Simulation summary

crystal	space group	case	method	result
Mg2VN3	C2/c	on the lattice of Mg2TaN3	HISS+SOC	calculated E_g^dir 2.214 eV
CuIn3Sc3Si2	P-62m	-	PET-OMAD-S (machine-learned potential)	softest optical mode frequency at q = 0 (negative if unstable) 91.77 cm-1